Calculated properties

* AlSe (aluminum monoselenide) [C2/m], 300 K: r2SCAN+rVV10 κ_L 7.2 W/mK, isotopically pure lattice thermal conductivity 7.6 W/mK, κ_ph with boundary scattering for 100 nm grains 4.5 W/mK, lattice thermal diffusivity (D_lat) 4.9 mm²/s, isochoric heat capacity per unit volume 1.47 MJ/(m³ K), heat-capacity-weighted mean anharmonic linewidth relative to frequency (%) 0.82
* Ba2In2O5 (barium indate) [Pmm2], 300 K: r2SCAN κ_L along a 3.1 W/mK, b-axis lattice thermal conductivity 2.4 W/mK, c-axis phonon thermal conductivity k_ph 2.1 W/mK